Crystal & Space group & Theory & Energy width ΔE of the hyperbolic window [eV] & Mean imaginary part of the interband dielectric function from 800 to 2500 nm \\
\hline
Rh5Zn & C2/m & r2SCAN & 0.00 & 103 \\
NaCaNi & P-3m1, No. 164 & r2SCAN & 0.00 & 16 \\
LaAg5 & P6/mmm, No. 191 & r2SCAN & 0.00 & 37 \\
Y4Ru2Pt & R-3m & r2SCAN & 0.00 & 43 \\
Sr2MgCu2 & P4/mbm, No. 127 & r2SCAN & 0.00 & 34 \\
YZr5 & Cm & r2SCAN & 0.00 & 48 \\
Y2Ir2Zn15 & R-3m, No. 166 & r2SCAN & 0.00 & 68 \\
ZrFe4B2 & P42/mnm, No. 136 & r2SCAN & 0.00 & 42 \\
HfAuZn11 & C2/m, No. 12 & r2SCAN & 0.00 & 46 \\
Y2NiZn5 & Cmcm & r2SCAN & 0.00 & 58 \\
Ca3Pt3Si & C2/m & r2SCAN & 0.00 & 32 \\
Cu3ZnGe & R-3m & r2SCAN & 0.00 & 62 \\
Sr2IrPdAl4 & Amm2 & r2SCAN & 0.00 & 31 \\
PdAgZn3 & P21/m & r2SCAN & 0.00 & 29 \\
La2Au3Ge & Pmm2 & r2SCAN & 0.00 & 31 \\
CeNi2Ge2 & I4/mmm, No. 139 & r2SCAN & 0.00 & 34 \\
Y4GeAsTe2 & P2/m & r2SCAN+rVV10 & 0.03 & 1.7 \\
Ag2Zn3 & I4/mmm & r2SCAN & 0.00 & 18 \\
HoTe3 & Cmcm, No. 63 & r2SCAN+rVV10 & 1.98 & 17 \\
Ca3MgCu & P21/m, No. 11 & r2SCAN & 0.00 & 30 \\
BaSrCuGa & R3m & r2SCAN+rVV10 & 0.00 & 35 \\
Sr2PdAu3Zn4 & P-4m2 & r2SCAN & 0.00 & 41 \\
La2Ag3Ga5 & Ibam, No. 72 & r2SCAN & 0.00 & 37 \\
Mg2Ni3Si2 & Pmma, No. 51 & r2SCAN & 0.00 & 35 \\